We ran r²SCAN+rVV10 on CsAsTe2 in C2/c and found that its mass per unit volume is 4.46 g/cc, its energy above the convex hull of competing phases is 91 meV/atom and its atomisation energy per atom is 2.70 eV per atom.
We ran r²SCAN+rVV10 on Cd$_3$HgS$_4$ in I$\bar{4}$2m, no. 121 and found that its mass per unit volume is 5.49 g/cc, its energy above the convex hull of competing phases is 15 meV/atom and its atomisation energy per atom is 2.76 eV per atom.
We ran r2SCAN meta-GGA on As$_2$Ni$_2$Sr in I4/mmm, no. 139 and found that its mass per unit volume is 6.46 g/cc, its energy above the convex hull of competing phases is -10 meV/atom, its atomisation energy per atom is 4.10 eV per atom and its DOS at the Fermi level is 0.63 per eV per atom.
When Mo$_{16}$NRu$_{48}$ in P3m1, no. 156 (non-spin-polarized) is calculated with r2SCAN meta-GGA, the mass per unit volume is 11.75 g/cc, the atomisation energy per atom is 6.03 eV per atom and the DOS at the Fermi level is 0.876 per eV per atom.
Experimentally, Pb4(CO3)Cl6·H2O (P21/m) has a density of 5.71 g/cm³ (barstowite, measured specific gravity). We ran r²SCAN+rVV10 on Pb$_4$(CO$_3$)Cl$_6$·H$_2$O in P2$_1$/m, no. 11 and found that its mass per unit volume is 5.89 g/cc, its energy above the convex hull of competing phases is -5 meV/atom and its atomisation energy per atom is 4.02 eV per atom.
When CuIn$_3$Sb$_2$Te$_2$ in P$\bar{4}$m2, no. 115 is calculated with GGA-PBEsol, the mass per unit volume is 5.87 g/cc, the energy above the convex hull of competing phases is 26 meV/atom and the DOS at the Fermi level is 0.00 per eV per atom.
We ran r2SCAN meta-GGA on ZrTa3C4 in Cmmm and found that its mass per unit volume is 12.29 g/cc, its energy above the convex hull of competing phases is -1 meV/atom, its atomisation energy per atom is 8.26 eV per atom and its DOS at the Fermi level is 0.29 per eV per atom.
We ran GGA-PBEsol on La$_3$Sn$_4$ in Cmcm, no. 63 and found that its mass per unit volume is 7.05 g/cc and its DOS at the Fermi level is 0.46 per eV per atom.
When CoO (Fm-3m) is measured, the density is 6.438 g/cm³ (NaCl structure) and the cohesive energy is 937 kJ/mol (heats of formation). We ran r2SCAN meta-GGA on rock-salt cobalt(II) oxide in Fm$\bar{3}$m, no. 225 and found that its mass per unit volume is 6.58 g/cc and its atomisation energy per atom is 4.86 eV per atom.
When CdPt$_{15}$Si$_{24}$ in P3m1, no. 156 is calculated with r2SCAN meta-GGA, the mass per unit volume is 9.54 g/cc, the energy above the convex hull of competing phases is 69 meV/atom, the atomisation energy per atom is 5.41 eV per atom and the DOS at the Fermi level is 0.25 per eV per atom.
When Co$_2$SiV in Fm$\bar{3}$m, no. 225 is calculated with r2SCAN meta-GGA, the mass per unit volume is 7.34 g/cc, the energy above the convex hull of competing phases is -54 meV/atom, the atomisation energy per atom is 5.15 eV per atom and the DOS at the Fermi level is 0.66 per eV per atom.
We ran r²SCAN+rVV10 on Zn₂GeSiAs₄ in I4̄, No. 82 and found that its mass per unit volume is 5.07 g/cc, its energy above the convex hull of competing phases is 0 meV/atom and its atomisation energy per atom is 3.30 eV per atom.